First-principles data

Cs2LiAs [Cmcm] by r2SCAN+rVV10 shifted to the HSE06 gap => refractive index at 589 nm (along a) 3.09, refractive index at 589 nm (along b) 3.39, refractive index at 589 nm (along c) 3.25